Sn-alloyed CaTiO3 perovskite with 1 Sn on the Ti sublattice per 8 formula units (stress-free, space group P1, pseudocubic axes a ≤ b ≤ c, single domain at 0 K and fixed strain) was studied in LDA (remark: the same calculation in r2SCAN+rVV10 missed its lab check; functionals disagree on how polar it is; r2SCAN+rVV10 overestimates undoped CaTiO3's permittivity), where its mean static dielectric constant ε0 equals 700, its εs along a equals 197, its static dielectric tensor component εbb equals 660 and its static dielectric constant along c equals 1240.